According to GGA-PBEsol, Al substituting for V in Sr3V2O8 in R-3m (25% Al) has a total magnetization of the cell of 2 μB. At the r²SCAN level, N substituting for O (site 1 of 3) in Rb2MoO4 in C2/m (1 in 16) shows a total magnetization of the cell of 0.999 μB and a largest local spin magnetic moment μ<sub>spin</sub> of 0.548 μB. According to r²SCAN+rVV10, substitutional selenium on the chlorine site (Se<sub>Cl</sub>) (site 1 of 2) in NbCs<sub>2</sub>OCl<sub>5</sub> in No. 107 (1 out of 20) has a total magnetization of the cell of 1 μB and a largest local spin magnetic moment μ<sub>spin</sub> of 0.668 μB. According to GGA-PBEsol, substitutional gold on the copper site (Au<sub>Cu</sub>) in CuPdMgO<sub>4</sub> in No. 74 (1 out of 4) (remark: doubtful: the moment doesn't fit the electron count, so bands are partly filled on this k-mesh) has a total magnetization of the cell of 2.359 μB and a largest local spin magnetic moment μ<sub>spin</sub> of 0.565 μB. At the GGA-PBEsol level, a neutral Cu vacancy in Na2CuAs in Cmcm (32-atom cell) (remark: doubtful) shows a total magnetization of the cell of 0.206 μB and a largest local spin magnetic moment μ<sub>spin</sub> of 0.025 μB. At the r²SCAN level, a neutral Ca interstitial in Ca5CoO6 in C2/m (36-atom cell) shows a total magnetization of the cell of 7 μB and a largest local spin magnetic moment μ<sub>spin</sub> of 2.622 μB. According to GGA-PBEsol, a neutral aluminum vacancy (Vac<sub>Al</sub>) in Al<sub>12</sub>V in No. 204 (52-atom host supercell) (remark: doubtful) has a total magnetization of the cell of 0.001 μB. According to r²SCAN-L, Cd<sub>3</sub>Cs<sub>3</sub>SCl<sub>5</sub>Br<sub>3</sub> in No. 8 (mid pair) has a total magnetization of the cell of 2 μB and a largest local spin magnetic moment μ<sub>spin</sub> of 0.560 μB. At the GGA-PBEsol level, Bi substituting for Ti in Ca4TiN4 in P-1 (1 in 4) shows a total magnetization of the cell of 1 μB and a largest local spin magnetic moment μ<sub>spin</sub> of 0.327 μB. According to HSE, substitutional yttrium on the strontium site (Y<sub>Sr</sub>) in SrRaBr<sub>4</sub> in No. 166 (1 out of 4) has a total magnetization of the cell of 1 μB and a largest local spin magnetic moment μ<sub>spin</sub> of 0.660 μB. At the r²SCAN level, the neutral manganese self-interstitial (Mn<sub>i</sub>) in Na<sub>2</sub>MnSiO<sub>4</sub> (sodium manganese silicate) in No. 7 (32-atom host supercell) shows a total magnetization of the cell of 23.07 μB and a largest local spin magnetic moment μ<sub>spin</sub> of 4.157 μB. According to WC, Ge substituting for Sb in a sheet of BiSbSeTe2 (1 in 7) (remark: doubtful) has a total magnetization of the cell of 0.471 μB and a largest local spin magnetic moment μ<sub>spin</sub> of 0.031 μB.